Computed values

1. appearance of S⁺ from gaseous CrS2 under electron impact (co-products: CrS + 2 e⁻): B2GP-PLYP-D3(BJ)//ωB97X-D3(BJ) (remark: not checked against measurements; an electronic state is unsure) thermochemical threshold energy at 0 K 12.98 eV
2. gas-phase dissociative ionization e⁻ + ZrCl2(OtBu) → ZrCl(OtBu)⁺ + Cl + 2 e⁻: PBE0-D3(BJ)//ωB97X-D3(BJ) (remark: not checked against measurements) thermochemical threshold energy at 0 K 11.57 eV
3. gas-phase ion-pair formation e⁻ + Si(nBu)F2 → SiF2⁻ + nBu⁺ (rearranged) + e⁻: B2GP-PLYP-D3(BJ)//ωB97X-D3(BJ) (remark: not checked against measurements) thermochemical threshold energy at 0 K 8.44 eV
4. gas-phase dissociative electron attachment e⁻ + BMe2(OSiMe3) → BMe(OSiMe3) + CH3⁻: PBE0-D3(BJ)//ωB97X-D3(BJ) (remark: not checked against measurements) thermochemical threshold energy at 0 K 4.27 eV
5. gas-phase electron-impact dissociative ionization HSCH2CH2SH + e⁻ → HSCH2CH2S⁺ (rearranged) + H + 2e⁻, parent molecule: 1,2-ethanedithiol: r2SCAN-D4//ωB97X-D3(BJ) (remark: not checked against measurements) thermochemical threshold energy at 0 K 10.10 eV
6. the gas-phase dissociative ionization e⁻ + Ti(NMe2)2 → Ti(NMe2)⁺ + NMe2 + 2 e⁻: ωB97M-V//ωB97X-D3(BJ) (remark: not checked against measurements) thermochemical threshold energy at 0 K 9.26 eV
7. gas-phase dissociative ionization e⁻ + Hf(NMe2)2(OiPr) → Hf(NMe2)(OiPr)⁺ + NMe2 + 2 e⁻: PBE0-D3(BJ)//ωB97X-D3(BJ) (remark: not checked against measurements) thermochemical threshold energy at 0 K 9.39 eV
8. the gas-phase dissociative ionization e⁻ + CFClBr2 → CFBr2 + Cl⁺ + 2 e⁻: ωB97M-V//ωB97X-D3(BJ) thermochemical threshold energy at 0 K 16.22 eV
9. gas-phase electron-impact dissociative ionization e + SnBr2 → SnBr⁺ + Br + 2e: B2GP-PLYP-D3(BJ)//ωB97X-D3(BJ) (remark: not checked against measurements) thermochemical threshold energy at 0 K 10.41 eV
10. H⁻ + GaH⁺ ion-pair channel of gas-phase GaH2 under electron impact: ωB97M-V//ωB97X-D3(BJ) (remark: not checked against measurements) thermochemical threshold energy at 0 K 9.31 eV
11. gas-phase dissociative electron attachment e⁻ + Mo(CO)(PMe3) → Mo(CO)⁻ + PMe3: PBE0-D3(BJ)//ωB97X-D3(BJ) (remark: not checked against measurements; a ground state's spin is unsure) thermochemical threshold energy at 0 K 0.93 eV
12. gas-phase ion-pair formation e⁻ + PdCp(OH) → Pd(OH)⁻ + Cp⁺ + e⁻: PBE0-D3(BJ)//ωB97X-D3(BJ) (remark: not checked against measurements; a ground state's spin is unsure) thermochemical threshold energy at 0 K 9.28 eV
13. gas-phase electron-impact dissociative ionization e + SnH2(PH3) → SnH(PH3)⁺ + H + 2e: CCSD(T)//ωB97X-D3(BJ) (remark: not checked against measurements) thermochemical threshold energy at 0 K 9.09 eV
14. the gas-phase dissociative electron attachment e⁻ + FeI3 → FeI2⁻ + I: ωB97M-V//ωB97X-D3(BJ) (remark: not checked against measurements; unsure, as CCSD(T) disagrees) thermochemical threshold energy at 0 K -1.63 eV
15. the gas-phase ion-pair formation e⁻ + ZnHI → ZnH⁺ + I⁻ + e⁻: ωB97M-V//ωB97X-D3(BJ) (remark: not checked against measurements) thermochemical threshold energy at 0 K 8.25 eV
16. the gas-phase dissociative ionization e⁻ + Mo(CO)5(PF3) → Mo(CO)4(PF3)⁺ + CO + 2 e⁻: B2GP-PLYP-D3(BJ)//ωB97X-D3(BJ) (remark: not checked against measurements) thermochemical threshold energy at 0 K 10.26 eV
17. gas-phase dissociative ionization e⁻ + PH2(NEt2) → PH(NEt2) + H⁺ + 2 e⁻: B2GP-PLYP-D3(BJ)//ωB97X-D3(BJ) (remark: not checked against measurements) thermochemical threshold energy at 0 K 16.57 eV
18. dissociation of an isolated TaF(OH) molecule into Ta(OH) and F⁻ upon capture of a free electron: B2GP-PLYP-D3(BJ)//ωB97X-D3(BJ) (remark: not checked against measurements; a ground state's spin is unsure; spin-contaminated) thermochemical threshold energy at 0 K 3.40 eV
19. Br⁻ + PtO⁺ ion-pair channel of gas-phase PtOBr under electron impact: PBE0-D3(BJ)//ωB97X-D3(BJ) (remark: not checked against measurements; a ground state's spin is unsure) thermochemical threshold energy at 0 K 9.42 eV
20. F-loss channel forming SiHBrI⁻ in DEA to gaseous SiHFBrI: ωB97M-V//ωB97X-D3(BJ) (remark: not checked against measurements) thermochemical threshold energy at 0 K 3.66 eV
21. gas-phase dissociative ionization e⁻ + Ru(CO)(PMe3) → Ru(PMe3)⁺ + CO + 2 e⁻: r2SCAN-D4//ωB97X-D3(BJ) (remark: not checked against measurements; a ground state's spin is unsure) thermochemical threshold energy at 0 K 8.30 eV
22. gas-phase dissociative electron attachment e⁻ + GeCl3(NHMe) → GeCl3 + NHMe⁻: ωB97M-V//ωB97X-D3(BJ) (remark: not checked against measurements) thermochemical threshold energy at 0 K 2.90 eV
23. the gas-phase dissociative ionization e⁻ + GeCl3(acac) → GeCl2(acac) + Cl⁺ + 2 e⁻, acac: acetylacetonato: ωB97M-V//ωB97X-D3(BJ) (remark: not checked against measurements) thermochemical threshold energy at 0 K 16.42 eV
24. gas-phase dissociative electron attachment e⁻ + AlMe2(SiCl3) → AlMe2⁻ + SiCl3: CCSD(T)//ωB97X-D3(BJ) (remark: not checked against measurements) thermochemical threshold energy at 0 K 2.26 eV